DFT results

Q: What does r2SCAN+rVV10 give for the band of the bend of CH bonded to two C and Ru (the 3rd highest in wavenumber of 3 such; 5 modes per cell) at the reacting site before the step O-H* + O-Ru(EtCp)* → (O)2Ru* + EtCpH (earlier: Ru(EtCp)(dmpd) binds at O-H and loses dmpd as Hdmpd; dmpd = 2,4-dimethylpentadienyl) on amorphous SiO2 with 4.1 OH/nm² (1.5 nm² cell) (remark: one small patch, and a learned potential made the glass)?
A: The contribution of the assigned motion to the band is 74 %.